{"formula": "VSrO3F", "sg": "#14", "xc": "r2SCAN meta-GGA", "density [g/cm³]": 4.24, "energy above competing phases [meV/atom]": 83, "cohesive energy [eV/atom]": 5.74}
{"formula": "InGeSi", "sg": "#10", "xc": "r2SCAN meta-GGA", "density [g/cm³]": 5.12, "cohesive energy [eV/atom]": 3.62, "states at Fermi level [per eV per atom]": 0.17}
{"formula": "Pt2Co3Fe3", "sg": "#38", "xc": "r2SCAN meta-GGA", "density [g/cm³]": 12.01, "energy above competing phases [meV/atom]": 62, "cohesive energy [eV/atom]": 5.14, "states at Fermi level [per eV per atom]": 0.44}
{"formula": "Ag3Mg3Sc4", "sg": "#129", "xc": "r2SCAN meta-GGA", "density [g/cm³]": 4.59, "energy above competing phases [meV/atom]": 11, "cohesive energy [eV/atom]": 3.15, "states at Fermi level [per eV per atom]": 0.66}
{"formula": "NiSrF6", "sg": "#148", "xc": "r2SCAN meta-GGA", "density [g/cm³]": 4.55, "energy above competing phases [meV/atom]": -139, "cohesive energy [eV/atom]": 4.21}
{"formula": "MnP-type RhSb", "case": "spin-paired calculation", "lab value": "RhSb (MnP type, Pnma): density = 10.27 g/cm³ (bracketed value, consistent with X-ray cell)", "xc": "r²SCAN+rVV10", "density [g/cm³]": 10.14, "cohesive energy [eV/atom]": 4.84, "states at Fermi level [per eV per atom]": 0.359}
{"formula": "alpha-NiS", "lab value": "density = 5.5 g/cm³ (NiAs type); NiS (millerite, R3m): cohesive energy = 4.12 eV per atom", "xc": "r2SCAN meta-GGA", "density [g/cm³]": 5.37, "cohesive energy [eV/atom]": 4.29}
{"formula": "InWBa3P4", "sg": "#14", "xc": "r2SCAN meta-GGA", "density [g/cm³]": 5.11, "energy above competing phases [meV/atom]": 66, "cohesive energy [eV/atom]": 4.26, "states at Fermi level [per eV per atom]": 0.08}
{"formula": "IrSnO4", "sg": "#13", "xc": "r²SCAN+rVV10", "density [g/cm³]": 9.22, "energy above competing phases [meV/atom]": 143, "cohesive energy [eV/atom]": 5.07}
{"formula": "WIrSe5", "sg": "#14", "xc": "r²SCAN+rVV10", "density [g/cm³]": 8.17, "energy above competing phases [meV/atom]": 59, "cohesive energy [eV/atom]": 4.61}
{"formula": "CuNi2", "sg": "#164", "xc": "r2SCAN meta-GGA", "density [g/cm³]": 9.29, "energy above competing phases [meV/atom]": 37, "cohesive energy [eV/atom]": 4.36, "states at Fermi level [per eV per atom]": 1.13}
{"formula": "SbB3O6", "sg": "#5", "case": "spin-paired calculation", "xc": "r²SCAN+rVV10", "density [g/cm³]": 3.89, "cohesive energy [eV/atom]": 6.20}
{"formula": "AgNbS2", "sg": "P-6m2", "xc": "r²SCAN+rVV10", "density [g/cm³]": 5.83, "cohesive energy [eV/atom]": 4.97, "states at Fermi level [per eV per atom]": 0.096}
{"formula": "ZnRu2O5", "sg": "Cc", "xc": "r2SCAN meta-GGA", "density [g/cm³]": 7.08, "energy above competing phases [meV/atom]": 94, "cohesive energy [eV/atom]": 4.74}
{"formula": "α-Ti3SiC2", "lab value": "density = 4.53 g/cm³ (theoretical (X-ray) density)", "xc": "r2SCAN meta-GGA", "density [g/cm³]": 4.51, "energy above competing phases [meV/atom]": -9, "cohesive energy [eV/atom]": 6.59, "states at Fermi level [per eV per atom]": 0.36}
{"formula": "CoYSi2", "sg": "#63", "xc": "revTPSS", "density [g/cm³]": 5.34, "states at Fermi level [per eV per atom]": 0.48}